Ni2Au8Zn in C2/m by r2SCAN -> volume per atom 15.9 Å3/atom
LaRuSn2 in P21/m by r2SCAN -> volume per atom 25.2 Å3/atom